DFT results

## individual Co atom on the (110) surface of Al
RPBE results
remark: the same calculation in r2SCAN+rVV10 missed its lab check on metal adatoms; the adatom is metastable, as it's lower once it enters or rearranges the surface
adsorption energy from the free atom (negative if bound): -4.432 eV

## individual Mg atom on the (110) surface of Cu
r2SCAN+rVV10 results
remark: this method missed its lab check on metal adatoms
adsorption energy from the free atom (negative if bound): -2.260 eV

## a single Ta adatom on bare GaN(10-10)
DFT-PBEsol results
remark: the same calculation in r2SCAN+rVV10 missed its lab check on metal adatoms; the adatom is metastable, as it's lower once it enters or rearranges the surface
adsorption energy from the free atom (negative if bound): -6.537 eV

## individual Pt atom on an uncovered RuO2(110) substrate
r2SCAN+rVV10 results
remark: this method missed its lab check on metal adatoms; the slab's magnetism may be an artefact
adsorption energy from the free atom (negative if bound): -3.470 eV